Ru2Cl5I in Amm2, orthorhombic, neutral chlorine vacancy (site 1 of 3), 32-atom supercell by r²SCAN+SOC => density of states within about 0.4 eV of the Fermi level 0.668 states/eV per atom
Sc3RhGa2 in P4/mmm, tetragonal, neutral scandium on the rhodium site, 24-atom supercell by r²SCAN => density of states within about 0.4 eV of the Fermi level 0.610 states/eV per atom